r2SCAN predicts that Pd7ZnSb2 (I4/mmm) has a free-carrier plasma frequency of 5.19 eV, a √⟨v_F²⟩ of 7.15 ×10⁵ m/s, an interconnect figure of merit ρλ of 13.9 ×10⁻¹⁶ Ω m², a lowest free-carrier plasma energy of 4.66 eV, a largest principal value of ω_p of 6.11 eV and an electrical resistivity times electron mean free path (ρ·λ) for transport along the best axis of 10.1 ×10⁻¹⁶ Ω m².

r2SCAN gives Mg6CuAg (I4/mmm) a free-carrier plasma frequency of 7.09 eV, a √⟨v_F²⟩ of 11.4 ×10⁵ m/s, an interconnect figure of merit ρλ of 11.7 ×10⁻¹⁶ Ω m², a lowest free-carrier plasma energy of 6.64 eV, a largest principal value of ω_p of 7.30 eV and an electrical resistivity times electron mean free path (ρ·λ) for transport along the best axis of 11.1 ×10⁻¹⁶ Ω m².

r2SCAN gives IrScY (No. 12) a free-carrier plasma frequency of 2.41 eV, a √⟨v_F²⟩ of 2.41 ×10⁵ m/s, an interconnect figure of merit ρλ of 22.7 ×10⁻¹⁶ Ω m², a lowest free-carrier plasma energy of 2.20 eV, a largest principal value of ω_p of 2.67 eV and an electrical resistivity times electron mean free path (ρ·λ) for transport along the best axis of 19.4 ×10⁻¹⁶ Ω m².

r2SCAN predicts that CuAg5Ga4 (C2/m) has a free-carrier plasma frequency of 5.70 eV, a √⟨v_F²⟩ of 8.52 ×10⁵ m/s, an interconnect figure of merit ρλ of 13.7 ×10⁻¹⁶ Ω m², a lowest free-carrier plasma energy of 4.48 eV, a largest principal value of ω_p of 6.67 eV and an electrical resistivity times electron mean free path (ρ·λ) for transport along the best axis of 10.0 ×10⁻¹⁶ Ω m².

r2SCAN predicts that CaZn2Sn2 (P21/m) has a free-carrier plasma frequency of 3.93 eV, a √⟨v_F²⟩ of 9.69 ×10⁵ m/s, an interconnect figure of merit ρλ of 34.2 ×10⁻¹⁶ Ω m², a lowest free-carrier plasma energy of 1.50 eV, a largest principal value of ω_p of 5.16 eV and an electrical resistivity times electron mean free path (ρ·λ) for transport along the best axis of 22.5 ×10⁻¹⁶ Ω m².

r²SCAN+rVV10 gives La6As2TeSe3 (C2/m) a free-carrier plasma frequency of 3.52 eV, a √⟨v_F²⟩ of 5.63 ×10⁵ m/s, an interconnect figure of merit ρλ of 23.5 ×10⁻¹⁶ Ω m², a lowest free-carrier plasma energy of 3.17 eV, a largest principal value of ω_p of 3.84 eV and an electrical resistivity times electron mean free path (ρ·λ) for transport along the best axis of 20.4 ×10⁻¹⁶ Ω m².

r2SCAN predicts that Pt2PdNi2 (No. 12) has a free-carrier plasma frequency of 5.10 eV, a √⟨v_F²⟩ of 3.94 ×10⁵ m/s, an interconnect figure of merit ρλ of 9.12 ×10⁻¹⁶ Ω m², a lowest free-carrier plasma energy of 4.89 eV, a largest principal value of ω_p of 5.33 eV and an electrical resistivity times electron mean free path (ρ·λ) for transport along the best axis of 8.41 ×10⁻¹⁶ Ω m².

r2SCAN gives Be3AuIr2 (No. 123) a free-carrier plasma frequency of 6.68 eV, a √⟨v_F²⟩ of 10.8 ×10⁵ m/s, an interconnect figure of merit ρλ of 12.2 ×10⁻¹⁶ Ω m², a lowest free-carrier plasma energy of 5.39 eV, a largest principal value of ω_p of 7.24 eV and an electrical resistivity times electron mean free path (ρ·λ) for transport along the best axis of 10.1 ×10⁻¹⁶ Ω m².

r2SCAN gives Y9Pt13 (C2/m) a free-carrier plasma frequency of 2.96 eV, a √⟨v_F²⟩ of 4.48 ×10⁵ m/s, an interconnect figure of merit ρλ of 26.8 ×10⁻¹⁶ Ω m², a lowest free-carrier plasma energy of 2.67 eV, a largest principal value of ω_p of 3.32 eV and an electrical resistivity times electron mean free path (ρ·λ) for transport along the best axis of 22.3 ×10⁻¹⁶ Ω m².

r2SCAN predicts that Ir4TaY2Ge3 (No. 115) has a free-carrier plasma frequency of 2.36 eV, a √⟨v_F²⟩ of 2.73 ×10⁵ m/s, an interconnect figure of merit ρλ of 26.6 ×10⁻¹⁶ Ω m², a lowest free-carrier plasma energy of 1.42 eV, a largest principal value of ω_p of 2.71 eV and an electrical resistivity times electron mean free path (ρ·λ) for transport along the best axis of 20.3 ×10⁻¹⁶ Ω m².

r2SCAN gives ZnFeMg (No. 74) a free-carrier plasma frequency of 2.58 eV, a √⟨v_F²⟩ of 2.90 ×10⁵ m/s, an interconnect figure of merit ρλ of 23.1 ×10⁻¹⁶ Ω m², a lowest free-carrier plasma energy of 2.20 eV, a largest principal value of ω_p of 2.76 eV and an electrical resistivity times electron mean free path (ρ·λ) for transport along the best axis of 18.1 ×10⁻¹⁶ Ω m².

r2SCAN gives GaSm (No. 63) a free-carrier plasma frequency of 2.97 eV, a √⟨v_F²⟩ of 3.53 ×10⁵ m/s, an interconnect figure of merit ρλ of 20.9 ×10⁻¹⁶ Ω m², a lowest free-carrier plasma energy of 2.50 eV, a largest principal value of ω_p of 3.55 eV and an electrical resistivity times electron mean free path (ρ·λ) for transport along the best axis of 14.6 ×10⁻¹⁶ Ω m².